Measurements on bulk InAs (zinc blende, F-43m) find a band gap of 0.36 eV. With PBE+D3(BJ), we obtain for the (001) surface of rock-salt indium(III) arsenide (space group Fm3̄m) (8.5 Å thick film) a computed energy gap of 0.00 eV.
Calculations on the (100) surface of GaPSe₄ (space group I4̄) (12.0 Å thick film) with PBE yield a ⟨d_NN⟩ of 2.261 Å, a film thickness (nucleus to nucleus) of 11.69 Å and a min. internuclear distance of 2.087 Å.
Calculations on the (100) surface of SrAgCoAs2 (space group P4/nmm) (4.4 Å film) with vdW-DF-C09 (remark: doubtful: it includes the strain energy of another functional's geometry) yield a γ_surf of 1.11 J/m^2.
With WC, we obtain for Sr₂HfNbO₆ (space group P4/mmm) an average volume per atom of 13.4 Å³/atom.